## Ge-doped wurtzite AlN with Ge on 6.25% of cation sites and charge-compensating vacancies on 2.08% of cation sites, 0 GPa, one Al44Ge3N48 quasirandom supercell, spatially uniform +P to −P switching through P6_3/mmc
r2SCAN+rVV10 results
remark: this method missed its lab check; real films switch at far lower fields
homogeneous-switching coercive field from the path's steepest slope, forward: 31.1 MV/cm
theoretical intrinsic coercivity from the steepest slope of the polarization-reversal path, backward: 30.8 MV/cm

## SiHCl3 adsorbed on bare Si(100), with buckled dimers (p(2×2)), coverage 0.85 per nm², intact
r2SCAN+rVV10 results
remark: at best metastable, as a reacted form is lower in r2SCAN+rVV10
closest nonbonded contact between adsorbate Cl and surface Si: 3.01 Å
largest-magnitude change in Si-Cl bond length on adsorption (signed): 0.027 Å
largest-magnitude change in Si-H bond length on adsorption (signed): -0.002 Å

## N(Al)3 dangling-bond defect near the Al0.25Ga0.75N(0001)/Al2O3 interface, 1.1 Å into the Al0.25Ga0.75N from interface 2, the N face, (000-1), of Al0.25Ga0.75N against Al2O3, total charge +1, reaction: among the atoms of N-H + H on an anion, a step that breaks N-H, Al-O and O-H and forms N-H and O-H
HSE06 results
remark: one path at one site in one model; a more direct path may be much lower; not checked against measurements
energy barrier from the initial state to the transition state: 2.02 eV
reverse barrier: 1.08 eV

## interstitial H near the Si(110)/SiO2 interface, Δz = 0.0 Å into Si from interface 2, 1 O bonded in the +1 state, 1 Si in the -1 state
TASK results
remark: one site in one model; a charge may be bound only by the small cell; its depth differs with its charge; the same calculation in HSE06 missed its lab check
spacing of the (q/q−1) and (q+1/q) charge transition levels, U_eff = ε(q/q−1) − ε(q+1/q), at q = 0: -0.36 eV

## Ru + Lu system (two neutral atoms in free space), lowest-lying electronic state obtained
scalar-relativistic r2SCAN results
HOMO level at 0.8 Å separation: -2.45 eV
HOMO level at 0.9 Å separation: -2.63 eV
HOMO level at 1 Å separation: -2.70 eV
HOMO level at 1.1 Å separation: -2.75 eV
HOMO level at 1.2 Å separation: -2.83 eV
HOMO level at 1.3 Å separation: -2.96 eV

## amorphous In-Ga-Zn oxide (In:Ga:Zn = 4:2:3), O atom (bonded to 1 In and 2 Ga; 3.19 Å from the defect) at an O vacancy holding one H (charge -1; as H on metal; the missing O was bonded to 2 In and 1 Zn; nearest metals In at 1.7 Å, In at 2.1 Å, Zn at 2.1 Å, In at 3.4 Å and In at 3.5 Å)
r2SCAN results
remark: not checked against measurements; a learned potential made the glass; metals trap two of the electrons, and in HSE06 such forms are almost never as stable as charge +1; without the cell's charged background, about 0.2 eV higher per unit of positive charge; with the core hole its sign may differ
initial-state contribution to the O 1s binding energy shift from the average over O atoms in the defect-free film: -0.33 eV
O 1s binding energy shift in the initial-state approximation, relative to the same atom without the defect: -0.15 eV

## reaction Al(iPr-amd)(C2H5)* → Al(iPr-amd)* + C2H5* on Al/Co-terminated CoAl(110), iPr-amd: N,N'-diisopropylacetamidinate
rev-vdW-DF2 results
remark: this method puts whole depositions too far uphill
energy change of the surface reaction, each species adsorbed on its own: -0.42 eV

## CH2CH(C)O/Mo(321)
rev-vdW-DF2 results
net QTAIM charge on the adsorbate: -1.90 e
work function change upon adsorption at one adsorbate per 1.11 nm²: -0.10 eV
highest adsorbate normal-mode frequency (harmonic approximation): 2999 1/cm